AlRbH2 [Pnma] was studied in r²SCAN, where its energy above the convex hull equals 3 meV/atom, its cohesive energy (E_coh) equals 2.50 eV/atom and its crystallographic density Dx equals 2.26 g/cm³. C12H11N5O2S [Pc] was studied in r2SCAN+rVV10, where its conduction-band density-of-states effective mass equals 6.3 m0, its NC (300 K) equals 3.9e+20 cm⁻³, its energy separation to the next conduction band equals 0.00 eV, its hole eff. mass equals 4.2 m0, its hole DOS effective mass equals 3.5 m0 and its NV (300 K) equals 1.7e+20 cm⁻³.